[DFT (r2SCAN)] CsRbGe2F6 [Pm] (remark: doubtful): hole mass (harmonic mean over directions) = 1.656 m_e
[r2SCAN+D3(BJ)] Sr2MgB2S6 [C2/m, monoclinic]: hole mass (harmonic mean over directions) = 0.680 m_e
[SG4] CdHgZn2S4 [P-42m]: hole mass (harmonic mean over directions) = 0.259 m_e
[rMS-RPBEl] Ga2BP3 [Imm2, orthorhombic]: hole mass (harmonic mean over directions) = 0.255 m_e